Calculated properties

With LC-ωPBE-D3(BJ)/SMD//B3LYP-D4, we obtain for the aqueous cleavage of the Si-C bond of Si(OH)3-C≡CH (a cluster model of a low-k film, as made or after a plasma) by acid hydrolysis with H3O⁺ (3 additional explicit H₂O, etchant at 1 mol L⁻¹, alternative pathway (associative) rather than the lowest found) (remark: this method missed its lab check; probably too high, as the hydronium must stay beside the bond) a largest free energy barrier at 25 °C measured from the reactants or any preceding minimum of 157.9 kJ mol⁻¹.

With HSE06, we obtain for Sc₅Si₃ (scandium silicide) in P6₃/mcm (geometry optimized at the r²SCAN level) a vF (Fermi-surface average) of 2.69 ×10⁵ m/s.

Calculations on CH₄S(aq) (singlet; ligand, in any protonation state: methanethiolate) with ωB97M-V/SMD//B3LYP-D4 with no outer waters yield a HOMO eigenvalue of -9.035 eV, a lowest unoccupied molecular orbital (LUMO) energy (state may be diffuse) of 1.089 eV, an implicit-solvent free energy of solvation of -4.1 kJ mol⁻¹ and a magnitude of the dipole moment of 2.09 D.

With HSE06 on r²SCAN+rVV10 geometries, we obtain for layered hexagonal (held flat) AlN with Gd on 8.33% of the cation sites (stress-free, one quasi-random Al44Gd4N48 cell) (remark: not checked against measurements) an energy relative to the wurtzite phase of 230.8 meV per formula unit.

Calculations on the Sr + Mo system (two neutral atoms in free space) (lowest state identified, atoms colliding head-on, vs. initial relative kinetic energy) with scalar-relativistic CCSD(T) (remark: not checked against measurements; less sure, as one determinant describes the pair poorly) yield a minimum internuclear distance at a collision energy of 1 eV of 2.445 angstrom and a minimum internuclear distance at a collision energy of 3 eV of 2.019 angstrom.

With B2GP-PLYP-D3(BJ)//ωB97X-D3(BJ), we obtain for gaseous MoCl2(NCMe) (name: (acetonitrile)dichloromolybdenum) (remark: not checked against measurements) an IE_v of 8.40 eV, an adiabatic ionisation energy to the rearranged cation of 7.54 eV and an EA_vert of 1.30 eV.

Calculations on the reaction N-H* + Ru(EtCp)(dmpd) → N-Ru(EtCp)* + Hdmpd (Ru(EtCp)(dmpd) = (2,4-dimethylpentadienyl)(ethylcyclopentadienyl)ruthenium) at a full inhibitor layer of acetylacetone (enol) (bound by Hacac + NH2* → C5H7O2* + NH3; 3.4 per nm²), less one molecule per cell, on amorphous Si₃N₄ surface with 4.3 NH₂ nm⁻² and 4.3 NH nm⁻² (simulation cell cross-section 1.16 nm²) with optB88-vdW//r²SCAN+rVV10 (remark: not checked against measurements; a higher saddle may lie on the way; crowded by its periodic images; from a constrained structure, not a true saddle; its edge-sharing tetrahedra may be unusually reactive; one patch of a glass that a learned potential made; the constraint may raise the top; the slab has a lower form) yield an Ea from the adsorbed state of 2.83 eV.

Calculations on the aqueous equilibrium [TiO(H2O)5]²⁺ + C6H6O2 ⇌ [Ti(C6H5O2)(OH)(H2O)4]²⁺ + H2O (ligand, in any protonation state: catecholate) with r²SCAN-D4/SMD//B3LYP-D4 with no outer waters (remark: not checked against measurements, and ωB97M-V/SMD's mean absolute error on binding constants is 8.1 log units) yield a logarithm of the equilibrium constant (log_10 K) at 25 °C of 0.6.

With PBEsol on rescaled r²SCAN geometries, we obtain for a freestanding 0.41-nm-thick (111)-oriented thin film of Cu in Fm-3m (2 monolayers) (remark: not checked against measurements) an E − E_bulk per atom at 0 K of 0.551 eV per atom and a surface excess energy based on nominal area at 0 K of 1.61 J/m^2.

Calculations on gaseous Cr(acac) (name: (acetylacetonato)chromium) with binary-encounter-Bethe (BEB) theory on Hartree-Fock orbitals with an ωB97M-V threshold (remark: not checked against measurements; Hartree-Fock's electronic state may differ from DFT's) yield a σ_max (total electron-impact ionization) of 16.7 Å² and an electron energy at which the ionization cross section peaks of 82 eV.

With HSE06, we obtain for a complex of a C substitutional on O and an O vacancy in monoclinic ZrO₂ in P2₁/c (most stable geometry for each charge state) (remark: not checked against measurements) an Ω_rel at q = 0 of 4.1 Å³, a slope of the defect formation energy versus biaxial strain in the (001) plane (tensile positive) for charge state 0 of -53 meV/% and a slope of defect formation energy vs. axial tensile strain, uniaxial stress in the [100] direction, q = 0 of -31 meV/%.

Calculations on cleavage of the Ni(NH₂)–Br bond in gas-phase NiBr(NH₂) with ωB97M-V//ωB97X-D3(BJ) (remark: not checked against measurements) yield a 0 K bond dissociation energy of 3.55 eV.

Calculations on the reaction OH* + aniline → NHPh* + H2O on Si0.5Ge0.5(100), with OH on each dimer's Si and H on its Ge, on alternate sides of the row (1.22 nm² cell) with ωB97M-V//r²SCAN+rVV10 (remark: r2SCAN+rVV10 missed its lab check on barriers; one random arrangement of the alloy) yield an Ea from the adsorbed state of 1.55 eV and a ΔETS (vs. separated reactants) of 0.76 eV.

With HSE06, we obtain for a P substitutional on O in monoclinic HfO₂ in P2₁/c (charge 0, spin 1/2, on the O site with 3 Hf at a mean 2.08 Å, about C1 symmetry, nucleus: P with 4 Hf at 2.42 to 2.78 Å and 3 O at 2.59 to 2.76 Å, part of the defect and with the most spin) (remark: this charge is never the stable one; the isotropic part lacks core polarization) a smallest-magnitude principal value of the ³¹P hyperfine tensor of -110 MHz, a ³¹P A-tensor principal component of second-largest magnitude of -116 MHz and a ³¹P principal hyperfine coupling constant (largest in magnitude) of 609 MHz.

With PBEsol, we obtain for wurtzite-type Al₀.₇₅Sc₀.₂₅N with lanthanum substituted on 16.7% of the cation sites ((0001)-oriented film at -3% biaxial strain, single Al₂₈Sc₁₂La₈N₄₈ special quasirandom structure, monodomain) (remark: not checked against measurements) an elastic stiffness coefficient c11 (Voigt notation) of 208 GPa, an elastic stiffness coefficient c12 (Voigt notation) of 134 GPa, an elastic stiffness coefficient c13 (Voigt notation) of 112 GPa, an elastic stiffness coefficient c33 (Voigt notation) of 249 GPa and an elastic stiffness coefficient c44 (Voigt notation) of 43 GPa.

With HISS, we obtain for a Si dangling bond (backed by three O) with added NH2 near the interface of SiO2 on the polar faces of 4H-SiC (4.6 Å deep in amorphous SiO₂ measured from interface 1, SiO₂ on the (0001) Si face of 4H-SiC) (remark: one site in one model; the site was built around H, so may be tight; a lower structure may be missing; not checked against measurements) a passivation reaction energy (negative if exothermic) exchanging atoms with N2 molecules and H2 molecules (Fermi level at mid-gap of 4H-SiC) of -3.05 eV and a passivation reaction energy (negative if exothermic) from NH3, releasing 1/2 H2 (Fermi level at mid-gap of 4H-SiC) of -1.83 eV.

Calculations on substitutional Zn in diamond-cubic Ge in Fd-3m (charge -2, defect conc. 1E20 cm-3, w/o free-carrier scattering) with HSE06 (partly with r²SCAN force constants) + T-matrix and Boltzmann transport (remark: the same calculation in r2SCAN missed its lab check on dopants that give free carriers) yield a κL at 200 K of 71.9 W/(m·K), a κL at 400 K of 38.0 W/(m·K) and a κL at 600 K of 25.8 W/(m·K).

With rev-vdW-DF2, we obtain for an ordered monolayer of the alcohol C12H26O (R-OH → RO* + H*, R = dodecyl, H* on a surface anion) on bare anatase TiO2(101) (remark: not checked against measurements; a small difference, which magnifies errors; at one density or more, protons moved, so the layer isn't quite the equation's product) an incremental reaction energy per added molecule (2.58 → 3.45 nm⁻², negative if exothermic) of -1.9 eV and an incremental reaction energy per added molecule (3.45 → 5.17 nm⁻², negative if exothermic) of -1.9 eV.

With TASK, we obtain for V_O near the a-Al₂O₃/a-InGaZnO₄ interface (z = 0.2 Å into a-InGaZnO₄ (z = 0 at interface 1), bonding neighbors: 1 Al, 1 Ga, 1 Zn) (remark: one site in one model; the glass itself may hold the carrier; a lower structure may be missing; the same calculation in HSE06 missed its lab check) an ε(+2/0) − E_VBM, a-InGaZnO₄ of 1.76 eV.

With transition-state theory on r²SCAN-D4//PBE0-D3(BJ) with Lindemann falloff, we obtain for the gas-phase reaction Hdmap → CH3CHCHN(CH3)CH3 + H2O (Hdmap: 1-dimethylamino-2-propanol) (remark: the same calculation in ωB97M-V missed its lab check on main-group rates) a lg(k/s⁻¹) at 300 °C in 100 Pa of N₂ of -9.8.

Calculations on the gas-phase reaction SiPh(OMe)3 + H2O → Si(OH)(OMe)3 + C6H6 with ωB97M(2)//PBE0-D3(BJ) (remark: not checked against measurements; the barrier from the reactants' complex may be much higher) yield a one-step activation enthalpy at 298 K relative to the separated reactants of 152.5 kJ mol⁻¹.

With r²SCAN-D4//ωB97X-D3(BJ), we obtain for the gas-phase dissociative ionization e⁻ + TaCl4(acac) → TaCl4 + acac⁺ (rearranged) + 2 e⁻ (acac: acetylacetonato) (remark: not checked against measurements) a thermodynamic threshold energy at 0 K of 12.82 eV.

With HSE06 + Boltzmann transport with a constant mean free path, we obtain for Re₂SbO₆ in C2/c (structure optimized with r2SCAN, axes chosen so that a > c > b) (remark: not checked against measurements) a transverse ordinary magnetoresistance Δρ/ρ0 (three-axis mean, B × mean free path = 100 T·nm) of 1.2 %, a transverse ordinary magnetoresistance Δρ/ρ0 (three-axis mean, B × mean free path = 1000 T·nm) of 39 %, an orbital LMR at B × MFP = 100 T nm (mean of three axes) of 0.54 % and an orbital LMR at B × MFP = 1000 T nm (mean of three axes) of 11 %.

With LAK with a full core hole on r²SCAN geometries, we obtain for an O atom (neighbours Ga at 1.85 Å (which has 4 O), Zn at 1.99 Å (4 O), Zn at 2.06 Å (4 O), Zn at 2.40 Å (4 O); 2.82 Å from the defect) at an O vacancy (charge 0; the missing O was bonded to 2 Ga and 1 Zn; nearest metals Ga at 1.4 Å, Ga at 1.6 Å, Zn at 1.7 Å, Ga at 3.1 Å and Ga at 3.5 Å) in amorphous mixed oxide of indium, gallium and zinc in the atomic proportions 1:1:4 (1 eV broadening applied, energy calibrant: measured ZnO peak) (remark: not checked against measurements; a learned potential made the glass) an O K-edge absorption cross section at the 1st of 4 peaks of 1.09 Mb, a σ_peak (O K-edge, 2nd of 4 peaks) of 0.92 Mb, an O K-edge absorption cross section at the 3rd of 4 peaks of 0.46 Mb and an O K-edge XAS peak cross-section (peak 4 of 4) of 0.44 Mb.

Calculations on SiH₃(OH) on the hydroxylated (0001) face of alpha-phase Al₂O₃ bearing 15.3 bridging OH nm⁻² (molecular adsorbate, areal density 0.73 nm⁻²) with r²SCAN+rVV10 (remark: not checked against measurements) yield an adsorption energy, defined as E(adsorbate/surface) − E(surface) − E(free adsorbate) of -0.84 eV.

With scalar-relativistic r²SCAN, we obtain for the H + B system (two neutral atoms in free space) (stationary H atom bombarded by B at the stated lab energy, classical treatment, repulsive wall only, lowest state found) (remark: not checked against measurements) a Sn(E = 1172 eV) of 64.4 eV Å², a Sn(E = 3517 eV) of 59.4 eV Å² and a Sn(E = 11724 eV) of 40.7 eV Å².

Calculations on the gas-phase dissociative ionization e⁻ + SnClBr3 → SnClBr2⁺ + Br + 2 e⁻ with B2GP-PLYP-D3(BJ)//ωB97X-D3(BJ) (remark: not checked against measurements) yield a thermodynamic threshold energy at 0 K of 11.32 eV.

Calculations on an In atom (bonded to 6 O; 3.02 Å from the defect) at interstitial H (charge -1; as H on metal; nearest metals Ga at 1.6 Å, Zn at 2.0 Å, Ga at 2.8 Å, In at 3.0 Å and Ga at 3.3 Å) in amorphous-phase InGaZnO₄ with r2SCAN (remark: such values missed their lab check, which had only other elements; a learned potential made the glass; usually not the lowest form at this charge; includes a lasting rearrangement of the glass) yield a ¹¹⁵In NQCC (C_Q) of -210 MHz and a quadrupolar asymmetry parameter ηQ of 0.66.

Calculations on a freestanding nanowire (growth direction [100], diameter 0.96 nm) of Co-Al compound CoAl in Pm-3m (18 atoms per unit cell, composition Al₉Co₉) with RPBE on rescaled PBEsol geometries (remark: not checked against measurements) yield an E − E_bulk per atom at 0 K of 0.710 eV per atom and a surface excess energy based on nominal area at 0 K of 2.33 J/m^2.

Calculations on the reaction Mo(PhEt)2 → C16H19Mo* + H* (by C-H scission; Mo(PhEt)2 = bis(ethylbenzene)molybdenum) at a full inhibitor layer of 3-hexyne (bound by hexyne → C6H9* + ½ H2; 3.4 per nm²) on clean W(110) surface (simulation cell cross-section 1.48 nm²) with r²SCAN+rVV10 (remark: not checked against measurements; a structure isn't fully relaxed) yield a ΔETS (vs. separated reactants) of 1.20 eV, a TS energy on the inhibited surface relative to that on the uninhibited surface, each at its best site of 5.10 eV and a reaction energy to the adsorbed products, relative to the separated reactants of 0.56 eV.

With r2SCAN, we obtain for an In atom (bonded to 6 O; 3.16 Å from the defect) at interstitial H (charge -1; as H on metal; nearest metals In at 1.8 Å, In at 2.1 Å, Zn at 2.6 Å, Ga at 3.1 Å and In at 3.2 Å) in amorphous mixed oxide of indium, gallium and zinc in the atomic proportions 3:1:2 (remark: not checked against measurements; a learned potential made the glass; usually not the lowest form at this charge; without the cell's charged background, about 0.2 eV higher per unit of positive charge; with the core hole its sign may differ) an initial-state contribution to the In 1s binding energy shift from the average over In atoms in the defect-free film of 0.12 eV and a change in the atom's initial-state In 1s binding energy on introducing the defect of 0.05 eV.

With r²SCAN+rVV10, we obtain for Fe/1H-MoSe₂ free-standing monolayer with a four-Se vacancy cluster made of two adjacent empty columns (one Fe atom) (at the top of the penetration barrier) a normal distance to the central plane of the 2D layer of 0.99 angstrom, an atoms-in-molecules (AIM) charge on Fe of 0.41 e, a Fe magnetic moment (Hirshfeld) of 2.91 μB, a total spin moment of the cell of 2 μB, a minimum Fe–Mo separation of 2.34 angstrom and a minimum Fe–Se separation of 2.48 angstrom.